Crystal, Space group, Case, Functional, Remark, Result
clean TiN(100), -, "reaction H2O → OH* + H* (dissociative adsorption), 1.16 nm² cell", RPBE//r2SCAN+rVV10, r2SCAN+rVV10 missed its lab check on barriers; its electronic state is in doubt, "barrier height referenced to the adsorbed state 0.47 eV; TS energy vs. separated reactants 0.29 eV; Ea,rev 0.24 eV"
GaN, -, "phosphorus at an interstitial site (P_i), neutral, 1 unpaired electron, averaged over directions", r2SCAN + T-matrix and Boltzmann transport, this method missed its lab check; leaves out scattering by the defect's spin or reorientation, n_defect for a 10% reduction in κL at 300 K 4.4e+18 cm^-3; n_defect for a 50% reduction in κL at 300 K 6.1e+19 cm^-3
amorphous SiO2 with 4.1 OH per nm², -, "band of the Si-O stretch of O bonded to Hf and Si (mixed with the symmetric Hf-O stretch of O bonded to Hf and Si; motion of the slab's own bonds; the higher in wavenumber of 2 such; one mode per cell) at the reacting site after the step (O)2HfCl2* + H2O → (O)2HfCl(OH)* + HCl (earlier: HfCl4 binds at O-H and loses Cl as HCl, then the grafted group loses Cl as HCl to another O-H), 1.5 nm² cell", GGA-PBEsol, "not checked against measurements; one small patch, and a learned potential made the glass; the product may have lower forms; rough, from few k-points", "integrated IR absorption intensity per cell, summed over both in-plane polarisations 290 km/mol"
amorphous InGaZnO4, -, metal atom (of those within 4 Å) whose 1s level changes most at an O vacancy (charge +2), LAK ΔSCF on r2SCAN geometries, "not checked against measurements; a learned potential made the glass; without the cell's charged background, about 0.2 eV higher per unit of positive charge; some sites include a lasting rearrangement of the glass", "In 3d core-level shift (CLS) averaged over the 9 sites with 4 O as bonded neighbours and referenced to the mean In binding energy in the defect-free film 0.52 eV; In 3d core-level shift (CLS) averaged over the 15 sites with 5 O as bonded neighbours and referenced to the mean In binding energy in the defect-free film 0.34 eV; mean shift in Zn 2p core-electron binding energy (ΔCEBE) across 36 sites where the atom is zinc, measured from that element's average in the defect-free film 0.51 eV; ΔEB(Zn 2p) relative to the Zn average in the defect-free film (minimum of 36 Zn sites) -0.79 eV; Zn 2p binding energy minus its mean over Zn atoms in the defect-free film, highest of 36 sites where the atom in question is Zn 1.29 eV; Zn 2p core-level shift (CLS) averaged over the 13 sites with 3 O as bonded neighbours and referenced to the mean Zn binding energy in the defect-free film 0.79 eV"
AlN, -, "gallium–vacancy complex (Ga_Al–V_N), net spin 0 μB at charge -1 and 1 μB at charge -2, in a metastable form at charge -1", HISS, -, ΔQ (-1/-2) 2.63 amu^½ Å; ΔR_max between charge states -1 and -2 0.23 Å
interstitial H in non-crystalline In-Sb oxide of metal ratio In:Sb = 5:1, -, mean over sites, r2SCAN + transition-state theory, a learned potential made the glass; not checked against measurements, "log10 of the proton hop rate (s⁻¹) to another O, lowest-barrier hop, charge state +1, 100 °C 5.3; log10 of the proton hop rate (s⁻¹) to another O, lowest-barrier hop, charge state +1, 250 °C 7.4; log10 of the proton hop rate (s⁻¹) to another O, lowest-barrier hop, charge state +1, 400 °C 8.6"
"amorphous mixed oxide of indium, gallium and zinc in the atomic proportions 1:1:2", -, "O atom (bonded to 1 In, 1 Ga and 1 Zn; 3.53 Å from the defect) at an O vacancy (charge +2; the missing O was bonded to 4 In; nearest metals In at 2.3 Å, In at 2.4 Å, In at 2.4 Å, Zn at 2.8 Å and In at 3.3 Å)", r²SCAN, such values missed their lab check; a learned potential made the glass; includes a lasting rearrangement of the glass, C_Q (e²qQ/h) of ¹⁷O 4.48 MHz; ηQ 0.59
pristine (0001) facet of β-phase Si3N4, -, "surface N atom (bonded to H and 2 Si; 0.3 Å below the adsorbate-free surface's top heavy atom) beside reacted H2 (split into H (on N) and H (on Si)), coverage 0.67 per nm²", r2SCAN on r2SCAN+rVV10 geometries, "the surface is metastable, as it has a lower form; other products may be lower", "ground-state QTAIM charge of N -1.96 e; Bader charge on N in the core-hole state, including the charge of the hole -1.56 e"
ligand-exchange reaction (COD)Ru(CH2CHCH2)2 + AlCl3 → (COD)Ru(CH2CHCH2)Cl + Al(CH2CHCH2)Cl2 in the gas phase, -, "cod: 1,5-cyclooctadiene", ωB97X-D3(BJ), -, entropy of reaction at 298 K and 1 bar 61.5 J/(mol K); zero-point vibrational energy contribution to the heat of reaction -8.0 kJ/mol
Ru2Al3, I4/mmm, "molybdenum diffusion by exchange with a vacancy, on Al's site, paired with a vacancy of Al", r²SCAN, -, QTAIM (Bader) net atomic charge of Mo at the saddle point -0.07 e; μ(Mo) at the transition state 0.25 μB; relaxation volume ΔV_rel at the transition state -5.5 Å3; closest Mo-Ru contact in the saddle-point configuration 2.42 Å; closest Mo-Al contact in the saddle-point configuration 2.63 Å
Si-doped antipolar orthorhombic Pbca Hf0.75Zr0.25O2 with 3.12% of the cation sites occupied by Si, -, "stress-free, one quasi-random Hf23Zr8SiO64 cell", r²SCAN, not checked against measurements, minimum pseudocubic lattice parameter 5.006 Å; intermediate pseudo-cubic cell parameter 5.071 Å; length of the longest pseudocubic cell edge 5.222 Å
Cu diffusion along the Σ13 (31-40)[0001] symmetric tilt grain boundary in hcp Ru, -, -, RPBE, the same calculation in r2SCAN missed its lab check, "sum of migration energy along [0001] and any defect formation energy 2.63 eV; sum of migration energy along [5-720] and any defect formation energy 2.75 eV; minimum activation energy over directions, referenced to bulk diffusion -1.80 eV; Qgb,min − Q_bulk + E_seg -2.44 eV"
amorphous In-Zn oxide (In:Zn = 2:1), -, "O atom (bonded to 2 In and 2 Zn at 2.05 to 2.15 Å), defect-free, quenched sample 4", HSE06 on r2SCAN geometries, such values missed their lab check; a learned potential made the glass, C_Q (e²qQ/h) of ¹⁷O -1.83 MHz
clean (001) face of TiSi2 in the C54 structure, -, "Mo atom (in C6MoO5; bonded to 6 C) of reacted Mo(CO)6 (split into C6MoO5 (on Si and Ti) and O (on Si and Ti)), coverage 0.64 per nm²", RPBE ΔSCF on r2SCAN+rVV10 geometries, "not checked against measurements; the thin slab distorts; the surface is metastable, as it has a lower form; other products may be lower; less sure for a transition metal in a compound", Mo 3d5/2 core-level shift vs. Mo bonded to 6 C in gaseous molybdenum hexacarbonyl (adsorbate-free surface work function added) -2.81 eV
free-standing wurtzite (P6_3mc) AlN(0001) slab with 7 cation layers, -, "2×2 cell, with 3 × (OH⁻ added on the positive face and H⁺ added on the negative face), doped with 1 La for Al per 33 Å² cell, dopants in the outermost cation layer at the polarization's negative face", r2SCAN+rVV10, not checked against measurements; includes a lasting rearrangement of the host, "mean bond-vector displacement upon doping in cation plane 1, counted from the positive polarization face 0.00 Å; mean bond-vector displacement upon doping in cation plane 2, counted from the positive polarization face 0.00 Å; mean bond-vector displacement upon doping in cation plane 3, counted from the positive polarization face 0.00 Å; mean bond-vector displacement upon doping in cation plane 4, counted from the positive polarization face 0.00 Å; mean bond-vector displacement upon doping in cation plane 5, counted from the positive polarization face 0.01 Å; mean bond-vector displacement upon doping in cation plane 6, counted from the positive polarization face 0.04 Å"
"bare Ge(111), with adatoms and rest atoms (2×2)", -, "etch step PF3(g) → F (on 1 Ge) + PF2 (on 1 Ge) (PF3 breaking its P-F bond), 1.66 nm² cell", HSE06-D3(BJ)//r2SCAN+rVV10, not checked against measurements, ΔE_ads prior to reaction (< 0 when bound) -0.39 eV; reaction energy ΔEr (product relative to isolated reactants) -0.24 eV
GaP, F-43m, "interstitial Zn at the P core of the Lomer edge dislocation, Burgers vector 1/2⟨110⟩, line along ⟨110⟩, glide plane (001), core structure: 5/7 ring, one defect per 15.4 Å of line", r²SCAN, "this method missed its lab check in Si; may be much too strong, as the cell's other dislocations add to the shear; the crystal between the cell's cores is strongly sheared", "segregation energy to the dislocation with EF at VBM + 0.34 eV, sign chosen so that positive means attraction 0.50 eV; segregation energy to the dislocation with EF at VBM + 1.14 eV, sign chosen so that positive means attraction 2.26 eV"
first transition state in the aqueous cleavage of the Si-O bond of Si(OH)3-OH by water (helped by H2SO4), -, "3 further explicit waters, etchant at 1 mol/L, its parts already together, associative path; at this point: Si-O forms and H transfer", B3LYP-D4/C-PCM, -, internuclear distance of the scissile Si–O bond to the leaving group 1.747 Å; imaginary-mode frequency νi (magnitude) 161 cm⁻¹; length of the forming Si–O bond 2.295 Å; angle of the bond being formed to the leaving-group bond 178 degrees
one adsorbed manganese atom at a step with a triangular microfacet (B type) on the (0001) surface of zinc, -, -, r2SCAN+rVV10, "the adatom is metastable, as it's lower once it enters or rearranges the surface", closest Zn contact distance at the base of the step 2.60 Å; Bader net atomic charge at the bottom of the step 0.54 e; size of the Hirshfeld local spin moment at the step foot 4.50 μB
ordered Hf0.5Zr0.5O2, Pc, "carbon–gallium complex (C_O–Ga_Hf), an ordered alloy, in its lowest form at each charge", HSE, not checked against measurements, "relaxation volume in charge state +1 with the Fermi level at the valence band maximum 3.7 Å3; relaxation volume in charge state +1 with the Fermi level at the conduction band minimum 5.4 Å3; ∂E^f/∂ε_biax, (001) plane, tensile ε > 0, q = +1, EF = VBM 25 meV/%; rate of change of formation energy with axial tensile strain, stress applied along [100] only, charge +1, electron chemical potential at the valence band maximum -29 meV/%"
reaction H2* → 2 H* on Ru/Si-terminated CsCl-type RuSi(110) precovered with 6.2 P per nm², -, 0.97 nm² cell, harmonic transition-state theory on RPBE//rev-vdW-DF2, -, "log10(kf/s⁻¹) at 200 °C 2.1; log10(kf/s⁻¹) at 300 °C 3.6; log10(kf/s⁻¹) at 400 °C 4.7; log10 of the site-normalized backward rate constant in s⁻¹ at unit coverages, 300 °C 7.2; log10 γ at 300 °C, γ = reaction probability per gas-surface collision -9.1"
H-terminated Si(100)-(2×1) (one H per dimer atom), -, "band of the C-C stretch of CH3 bonded to C (mixed with the rock of CH3 bonded to C; the 2nd highest in wavenumber of 3 such; one mode per cell) at the reacting site after the step Si-H* + Mo(NtBu)2(NMe2)2 → Si-Mo(NtBu)2(NMe2)* + HNMe2, 1.2 nm² cell", GGA-PBEsol, "not checked against measurements; the product may have lower forms; rough, from few k-points", "integrated IR absorption intensity per cell, summed over both in-plane polarisations 1.2 km/mol"
AlH(CH3)2Cl* dissociation into AlH(CH3)Cl* and CH3* on the Al/Ru-terminated RuAl(110) surface, -, -, harmonic transition-state theory on r2SCAN+rVV10//rev-vdW-DF2, "the same calculation in rev-vdW-DF2 missed its lab check on barriers; only an estimate, as no saddle converged; the slab's lower magnetic state isn't used; further bonds break past the saddle", "log10(kf/s⁻¹) at 200 °C 12.0; log10(kf/s⁻¹) at 300 °C 12.2; log10(kf/s⁻¹) at 400 °C 12.3; log10 of the site-normalized backward rate constant in s⁻¹ at unit coverages, 300 °C 4.9"
rs-AlN with 4.17 cation% Be and 4.17 cation% Ti, -, "stress-free, one quasi-random Al44Be2Ti2N48 cell", r2SCAN+rVV10, -, mean Bader charge on Al atoms 2.54 e; mean Bader charge on Ti atoms 2.12 e; mean Bader charge on Be atoms 1.75 e; mean Bader charge on N atoms -2.49 e